crystal & space group & theory & volume [Å³ per atom] \\
\hline
Hf3ZnO & Cmcm & vdW-DF3-opt2 & 15.9 \\
LuY2Co9 & R-3m & PBEsol & 13.6 \\
ZrTiO4 & P21 & PET-OMat-S (machine-learned potential) & 10.6 \\
Co2NiPt3Si6 & Pm & PET-OMat-S (machine-learned potential) & 13.1 \\